Simulation summary

[RPBE//rev-vdW-DF2] the reaction Cu(dmap)2* → Cu(CH3N(CH3)CH2CH(CH2)O)(dmap)* + H* on Al-terminated θ-CuAl2(001) precovered with 1.6 dmap per nm², 1.83 nm² cell, dmap: 1-dimethylamino-2-propoxide (remark: the surface itself rearranges; the layer rearranges into a higher form than its reference, and a lower one may exist): energy of the transition state relative to the gas-phase reactant = 1.15 eV
[optB88-vdW//rev-vdW-DF2] the reaction CH3OH* → CH3* + OH* on Mo(321) precovered with 1.8 acac per nm², 1.67 nm² cell, acac: acetylacetonate (remark: the same calculation in rev-vdW-DF2 missed its lab check on clean surfaces' barriers; the layer has a lower arrangement that the search missed; the program warned about an electronic state; any barrier to entering the layer is left out): energy of the transition state relative to the gas-phase reactant = -0.34 eV
[optB88-vdW//rev-vdW-DF2] (CH3)2NNH2(ads) → N(CH3)2(ads) + NH2(ads) on Rh(111) at an acac precoverage of 1.9 nm⁻², 1.57 nm² cell, acac: acetylacetonate (remark: the same calculation in rev-vdW-DF2 missed its lab check on clean surfaces' barriers; any barrier to entering the layer is left out): energy of the transition state relative to the gas-phase reactant = -1.31 eV
[RPBE//rev-vdW-DF2] splitting of chemisorbed CH3CH2CH3 into adsorbed CH3CH2CH2 and a hydrogen adatom on Al-terminated NiAl(100): energy of the transition state relative to the gas-phase reactant = 1.27 eV
[r2SCAN+rVV10//rev-vdW-DF2] reaction Ru(PhEt)(chd)* → Ru(PhEt)* + chd* on Ru(10-15) precovered with 1.2 PhEt per nm², 1.69 nm² cell, PhEt: ethylbenzene, chd: 1,3-cyclohexadiene (remark: the same calculation in rev-vdW-DF2 missed its lab check on clean surfaces' barriers; close to its periodic image, so may depend on the cell's size): energy of the transition state relative to the gas-phase reactant = -5.39 eV, energy of the transition state less that on the clean surface, both relative to the gas = 0.32 eV
[optB88-vdW//rev-vdW-DF2] AlCl3(a) → AlCl2(a) + Cl(a) on Al-terminated Al3Ta(110) predosed to a coverage of 15.1 F atoms/nm², in-plane cell area 1.4 nm² (remark: the same calculation in rev-vdW-DF2 missed its lab check on clean surfaces' barriers; the surface itself rearranges; counts from the reactant's rearranged layer; the search may have missed a lower arrangement of the layer; may include a further rebuilding of the surface; any barrier to entering the layer is left out): energy of the transition state relative to the gas-phase reactant = -1.49 eV
[RPBE//rev-vdW-DF2] reaction Co(acac)2* → Co(CH3C(O)CHC(CH2)O)(acac)* + H* on Si-terminated CoSi2(111) precovered with 2.7 acac per nm², 1.49 nm² cell, acac: acetylacetonate (remark: the barrier may be far too high, as the path may not begin at the reactant's lowest pose; the surface itself rearranges; the layer rearranges into a higher form than its reference, and a lower one may exist; the search may have missed a lower arrangement of the layer): energy of the transition state relative to the gas-phase reactant = 2.87 eV
[rev-vdW-DF2] reaction Co(tmeda)Cl2* → Co(tmeda)Cl* + Cl* on Co/Si-terminated CoSi(100) precovered with 3.8 I per nm², 1.56 nm² cell, tmeda: tetramethylethylenediamine (remark: this method missed its lab check on clean surfaces' barriers; the search may have missed a lower arrangement of the layer; any barrier to entering the layer is left out): energy of the transition state relative to the gas-phase reactant = -2.17 eV